Calculated properties

## Pd2NpSi2 (space group I4/mmm, #139)
r²SCAN results
remark: not the ground state
electronic DOS in a window of about ±0.2 eV centered on the Fermi energy: 0.721 states/eV per atom
degree of spin polarisation around EF: 14.61 %
maximum local spin moment: 3.674 μB

## MnCrV4 (space group P4/mmm, #123)
DFT-LDA results
electronic DOS in a window of about ±0.2 eV centered on the Fermi energy: 0.808 states/eV per atom

## In3As2Sb (space group P-3m1), +2.4% uniaxial strain along [0001]
r2SCAN+D3(BJ) results
electronic DOS in a window of about ±0.2 eV centered on the Fermi energy: 0.446 states/eV per atom

## LaZn3Al (space group I4mm), -1.6% uniaxial strain along [110]
r²SCAN results
electronic DOS in a window of about ±0.2 eV centered on the Fermi energy: 0.397 states/eV per atom
strain-induced change in total energy: 1.861 meV per atom
stress along the uniaxial loading direction (positive for tension): -1.776 GPa

## Hf2ZrSe4Te2 (space group Cm), at 8 GPa
BEEF-vdW results
electronic DOS in a window of about ±0.2 eV centered on the Fermi energy: 0.227 states/eV per atom

## Ag2CaLi2As2 (space group R-3m, #166), uniaxially strained by +0.75% along [0001]
LAK results
electronic DOS in a window of about ±0.2 eV centered on the Fermi energy: 0.052 states/eV per atom

## CuCaAsF (space group P4/nmm, #129)
r2SCAN+D3(BJ)-ATM results
remark: doubtful
electronic DOS in a window of about ±0.2 eV centered on the Fermi energy: 0.346 states/eV per atom

## Ir3NiCu2 (space group P4mm), on the lattice of Co3NiCu2
DFT-LDA results
electronic DOS in a window of about ±0.2 eV centered on the Fermi energy: 0.760 states/eV per atom

## Rh2CrTe4 (space group C2/m, #12)
v2-sregTM results
electronic DOS in a window of about ±0.2 eV centered on the Fermi energy: 0.567 states/eV per atom
degree of spin polarisation around EF: -4.17 %
maximum local spin moment: 3.069 μB

## Au3Ag3O4 (space group R-3m, #166), uniaxially strained by +3.6% along [0001]
TASK results
electronic DOS in a window of about ±0.2 eV centered on the Fermi energy: 0.712 states/eV per atom

## In4AuLiCa2 (space group Amm2, #38)
AM05 results
electronic DOS in a window of about ±0.2 eV centered on the Fermi energy: 0.355 states/eV per atom

## HfIr5Al4 (space group P4/mmm)
GGA-PBEsol results
electronic DOS in a window of about ±0.2 eV centered on the Fermi energy: 0.222 states/eV per atom

## AuFeZr2 (space group Pmc2_1, #26)
r²SCAN results
electronic DOS in a window of about ±0.2 eV centered on the Fermi energy: 0.879 states/eV per atom

## Ni6MnZr (space group P4/mmm, #123)
r2SCAN+rVV10 results
electronic DOS in a window of about ±0.2 eV centered on the Fermi energy: 0.684 states/eV per atom
degree of spin polarisation around EF: -47.76 %
maximum local spin moment: 3.762 μB

## TaHf (space group Pm-3m, #221)
HSE results
electronic DOS in a window of about ±0.2 eV centered on the Fermi energy: 1.649 states/eV per atom
mean magnitude of the group velocity on the Fermi surface: 4.549 10⁵ m/s

## Bi3PtNi (space group P2_1/m, #11), uniaxially strained by +0.75% along [001]
r2SCAN+rVV10 results
electronic DOS in a window of about ±0.2 eV centered on the Fermi energy: 0.474 states/eV per atom

## Mg2Ni3Pt3 (space group Pmmm, #47), constrained to the Pt3Ni3Zn2 lattice
GGA-PBEsol results
electronic DOS in a window of about ±0.2 eV centered on the Fermi energy: 0.972 states/eV per atom
degree of spin polarisation around EF: -12.55 %
GH: 89.26 GPa
Hill Young's modulus EH: 235.5 GPa
maximum local spin moment: 0.488 μB
polycrystalline Poisson's ratio ν (Hill average): 0.319

## NiAs-type NbS, [1-100] axis strained by +3%, remaining dimensions unchanged
HSE12 results
electronic DOS in a window of about ±0.2 eV centered on the Fermi energy: 0.482 states/eV per atom
mean magnitude of the group velocity on the Fermi surface: 7.385 10⁵ m/s
strain-induced change in total energy: 11.76 meV per atom
stress along the uniaxial loading direction (positive for tension): 8.182 GPa

## Ti3Te4 (space group R-3m)
HSE12s results
electronic DOS in a window of about ±0.2 eV centered on the Fermi energy: 0.568 states/eV per atom

## BiSnIn (space group I4mm, #107)
M06-SX results
electronic DOS in a window of about ±0.2 eV centered on the Fermi energy: 0.439 states/eV per atom
mean magnitude of the group velocity on the Fermi surface: 12.54 10⁵ m/s

## Cu3BaO4 (space group Cmmm, #65)
OFR2 results
electronic DOS in a window of about ±0.2 eV centered on the Fermi energy: 0.137 states/eV per atom
degree of spin polarisation around EF: 35.09 %

## AlPtFe2C (space group P4/mmm, #123), constrained to the Fe2NiAlC lattice
DFT-LDA results
electronic DOS in a window of about ±0.2 eV centered on the Fermi energy: 0.686 states/eV per atom
maximum local spin moment: 0.000 μB

## Mn4NbZr (space group F-43m, #216), up-up-down-down magnetic structure
GAM results
electronic DOS in a window of about ±0.2 eV centered on the Fermi energy: 1.452 states/eV per atom
maximum local spin moment: 3.198 μB

## ordered PuAs0.75P0.25 (space group Pm-3m, #221), ε_biax = +0.5% in the (001) plane
AM05 results
electronic DOS in a window of about ±0.2 eV centered on the Fermi energy: 3.861 states/eV per atom
degree of spin polarisation around EF: 97.34 %
maximum local spin moment: 4.906 μB